DFT results

A Te substitutional on Sc (Te_Sc) in scheelite-type ScVO4 (space group I4_1/a) (1 of 10 replaced) was studied in r²SCAN, where its length of lattice vector a equals 4.867 angstrom, its unit-cell parameter c equals 10.64 angstrom, its average bond length at the dopant site (8 nearest neighbors) equals 2.259 angstrom and its relative change in mean atomic volume equals 0.837 %.
Within HSE06+D3, a sheet of HfZrS2Se2 (space group P21/m) (4 layers) (remark: doubtful: the k-points may have missed a band edge, or a crossing of bands) is found to have a calculated band-gap energy of 1.40 eV.
The neutral Sn self-interstitial (Sn_i) in SrZnGa2Sn (space group Imm2) (cell size N_atoms = 25) was studied in r²SCAN, where its max. displacement of host atoms equals 0.605 angstrom.
Within HSE06, MoW3O6 (space group R3) is found to have an average DOS within approximately ±0.4 eV of the Fermi level of 0.080 states/eV per atom.
A Cl substitutional on Te (Cl_Te) in Sc10Sb3Te3 (space group P-62m) (1 of 6 replaced) was studied in HSE06, where its substitution energy E_sub equals 1.32 eV.
A neutral K vacancy (V_K) in CsKS (space group P4/nmm) (cell size N_atoms = 24) was studied in r²SCAN, where its average displacement of first-nearest-neighbor atoms away from the defect site equals 0.169 angstrom and its max. displacement of host atoms equals 0.194 angstrom.
Within r²SCAN+SOC, Zr2PdAu (space group P4/mmm) is found to have an average DOS within approximately ±0.4 eV of the Fermi level of 0.964 states/eV per atom.
Within optPBE-vdW, Ag4CuIn(110) surface (space group P4/mmm) (8.4 Å thick film) is found to have a workfunction of 4.48 eV.
Within r²SCAN, ordered Ta0.25Nb0.75Ru(110) surface (space group P4/mmm) (8.6 Å thick film) is found to have an average DOS within approximately ±0.2 eV of the Fermi level of 0.932 states/eV per atom.
Within GGA-PBEsol, ScRu4Sn3(100) surface (space group I4/mmm) (9.0 Å thick film) is found to have a γ_surf of 1.75 J/m².
A neutral Te vacancy in TiTe (space group I41md) (36-atom cell) was studied in HSE06, where its calculated E_LUMO − E_HOMO equals 0.026 eV.
Ca2Pd3(100) surface (space group P4/mbm) (14.0 Å thick film) was studied in r²SCAN, where its workfunction equals 3.15 eV.
Within GGA-PBEsol, Al5NAs4 (space group Cm) is found to have an enthalpy of formation of -0.49 eV atom⁻¹.
Ti5ZnGa2(100) surface (space group I4/mmm) (9.9 Å thick film) was studied in LDA, where its average DOS within approximately ±0.2 eV of the Fermi level equals 1.209 states/eV per atom.
Within HISS, Nb6NiCu(100) surface (space group I4/mmm) (6.9 Å thick film) is found to have a calculated band-gap energy of 0.00 eV.
Zr7TiCo4 (space group Imma) (far pair) was studied in OFR2, where its average DOS within approximately ±0.4 eV of the Fermi level equals 1.146 states/eV per atom.
A neutral Se vacancy (V_Se) (site 3 of 4) in Hf3Zr2S6Se4 (space group P3m1) (45-atom cell, chemical potentials of the pure elements) was studied in MACE-MPA-0+D3(BJ) (machine-learned potential), where its energy of formation equals 2.49 eV.
Within r²SCAN, a Nb substitutional on Ti (Nb_Ti) (next to 3 C and 3 N) in Ti2Mo2CN3 (space group P3m1) (1 of 8 replaced) is found to have a maximum spin magnetic moment on a single atom of 0.422 μB.
A Sn substitutional on Ni (Sn_Ni) (4-fold site) in CuNi5Se8 (space group F-43m) (20% Sn-doped) was studied in HSE06, where its average DOS within approximately ±0.4 eV of the Fermi level equals 0.454 states/eV per atom.
Y2TeS (space group P63/mmc) was studied in GGA-PBEsol, where its average DOS within approximately ±0.4 eV of the Fermi level equals 0.313 states/eV per atom.
A neutral H interstitial in NbRhCo4 (space group F-43m) (24-atom cell, from the pure elements) was studied in rev-vdW-DF2 (remark: doubtful: it includes the strain energy of another functional's geometry), where its energy of formation equals 0.36 eV.
Within r²SCAN+D3(BJ), CsCaBr3(110) surface (space group Cmcm) (12.4 Å thick film) is found to have an electron affinity χ of 1.73 eV.
CsRbO(11-20) surface (space group R3m) (6.2 Å thick film) was studied in LDA (remark: doubtful: it includes the strain energy of another functional's geometry), where its γ_surf equals 0.33 J/m².
A F substitutional on O (F_O) (next to 2 Ti) in Pb2ZrTiO6 (space group Pmm2) (16.7% F-doped) was studied in SCAN, where its total spin magnetic moment of the cell equals 0.968 μB and its maximum spin magnetic moment on a single atom equals 0.750 μB.
Within LAK, Rb2AlGaSe3S (space group P1) is found to have a mean atomic volume of 31.5 Å³/atom.
Within r²SCAN, 3R-CaGe2(11-20) surface (9.9 Å thick film) is found to have a workfunction of 3.73 eV.
Sc6Si2C(111) surface (space group Fm-3m) (10.0 Å thick film) was studied in r²SCAN, where its average DOS within approximately ±0.2 eV of the Fermi level equals 1.034 states/eV per atom.
Within vdW-DF2, the (11-20) surface of Ga3BN3P (space group P3m1) (6.4 Å film) is found to have a calculated minimum direct band gap of 1.144 eV.
Within HSE06, Sn3Si6C(010) surface (space group Imm2) (5.9 Å thick film) is found to have a calculated band-gap energy of 0.00 eV.
Within GGA-PBEsol, KInH (space group R-3m) is found to have a lowest zone-center optical phonon frequency (negative if imaginary) of 96.13 1/cm.
Within HSE06, Al5NP3As (space group Imm2) is found to have a calculated band-gap energy of 1.90 eV.
Within rev-vdW-DF2, Hf3Ti4N7 (space group R3m) (remark: doubtful: it includes the strain energy of another functional's geometry) is found to have an enthalpy of formation of -1.93 eV atom⁻¹.